{"compound": "O5TiY2", "space_group": "Cmc2_1, no. 36", "method": "the study of doping limits (r2SCAN, against HSE06's band edges)", "upper limit of the Fermi level under n-type doping, measured down from the CBM [eV]": 0.90, "p-type doping limit above the VBM [eV]": 2.15}
{"compound": "SiAs4Se8", "space_group": "F-43m", "method": "the study of doping limits (r2SCAN+rVV10, against HSE06's band edges)", "upper limit of the Fermi level under n-type doping, measured down from the CBM [eV]": 0.361, "p-type doping limit above the VBM [eV]": -0.07}
{"compound": "MgO3Zr", "space_group": "R3c, no. 161", "method": "the study of doping limits (r2SCAN, against HSE06's band edges)", "upper limit of the Fermi level under n-type doping, measured down from the CBM [eV]": 0.99, "p-type doping limit above the VBM [eV]": 2.22}
{"compound": "CuHg2AlTe4", "space_group": "I-4", "method": "the study of doping limits (r2SCAN+rVV10, against HSE06's band edges)", "upper limit of the Fermi level under n-type doping, measured down from the CBM [eV]": 0.35, "p-type doping limit above the VBM [eV]": 0.04, "larger of the n-type and p-type doping limits [eV]": 0.35}